## interstitial H near the interface of Al2O3 on cation-terminated In0.5Ga0.5As(001), 0.1 Å into the amorphous Al2O3 from interface 1, the upper cation-terminated (001) face of In0.5Ga0.5As against Al2O3, bonded to 1 O at charge +1, bonded to 1 O at charge -1
DFT (r2SCAN) results
remark: one site in one model; one charge is only metastable; the H stays a proton, with its electrons on the stack's own atoms; the same calculation in HSE06 missed its lab check
E$_{t}$ − E$_{v}$ (0/-1), In$_{0.5}$Ga$_{0.5}$As: 0.66 eV